Calculated properties

According to HSE06 on r2SCAN geometries, a Ga atom (neighbours O at 1.83, 1.83, 1.97 and 2.23 Å; H at 1.70 Å; nearest metal In at 2.94 Å; 1.7 Å from the defect) at an O vacancy holding one H (charge +1; as H on metal; the missing O was bonded to 2 In and 1 Ga; nearest metals Ga at 1.9 Å, In at 2.1 Å, In at 2.7 Å, In at 3.5 Å and In at 3.6 Å) in amorphous InGaZnO4 (remark: such values missed their lab check; a learned potential made the glass) has a ⁷¹Ga quadrupole coupling C_Q (eQV_zz/h) of -21.8 MHz and an electric field gradient asymmetry parameter of 0.39.
According to PBEsol ΔSCF on r2SCAN+rVV10 geometries, a surface O atom (bonded to H and Si, and to W of the adsorbate; donating an H bond to O; level with the adsorbate-free surface's top heavy atom) beside intact adsorbed WOF4 on α-cristobalite SiO₂(101) surface with 4.9 single silanol groups per nm² (adsorbate coverage of 0.61 per nm²) (remark: its lab check passed, but had no case like this) has an O 1s core-electron binding energy (CEBE) from the adsorbate-free substrate's vacuum level on a scale anchored to one measured line of 539.25 eV and an O 1s core-level shift with respect to the substrate line of 1.31 eV.
According to HSE, an O monovacancy in monoclinic HfO₂ (P2₁/c) (4-coordinate O site, mean O–Hf bond length 2.20 Å, spin-only moments 1 μB (charge +1) and 0 μB (charge 0), charge +1 in a higher-lying local minimum) (remark: such values missed their lab check) has a Franck–Condon shift dFC in charge state +1, from the geometry of charge state 0 of 1.01 eV, a S (q = +1, from the q = 0 geometry) of 31, an effective phonon frequency ħΩ for charge state +1 in the +1/0 configuration coordinate diagram of 26 meV, a Franck–Condon shift dFC in charge state 0, from the geometry of charge state +1 of 1.00 eV, a S (q = 0, from the q = +1 geometry) of 30 and an effective phonon frequency ħΩ for charge state 0 in the +1/0 configuration coordinate diagram of 27 meV.
According to HSE, Mn on Ge's site in diamond-cubic Ge (Fd-3m) (in its lowest form at each charge) has a relaxation volume in charge state -2 with the Fermi level at the valence band maximum of 9.2 Å³, a relaxation volume (charge state -2, electron reservoir at the CBM) of -7.0 Å³, a linear strain dependence of the formation energy under in-plane biaxial tension on (001), defect charge -2, Fermi level pinned at the valence band edge of -54 meV/% and a strain derivative of the defect formation energy under uniaxial tension along [110], charge state -2, Fermi level at the VBM of -27 meV/%.
According to RPBE, the (31-44) twin boundary in hcp Ru (remark: the same calculation in r2SCAN missed its lab check) has a GB energy of 1.923 J/m^2.
According to HISS, O interstitial in amorphous In-Ga-Zn-O (In:Ga:Zn = 1:3:6) (at a site where it rests at charge 0 as a peroxide ion, with O bonded to Zn at 1.97 Å, In at 2.19 Å, and O bonded to Ga at 1.86 Å, Zn at 2.13 Å, Zn at 2.23 Å, Fermi level at the conduction band minimum, against ½O2) (remark: a learned potential made the glass; not checked against measurements, and a related check on crystals missed; one site in one model) has an energy of formation for charge state 0 of 0.24 eV and an energy of formation for charge state -2 of -3.14 eV.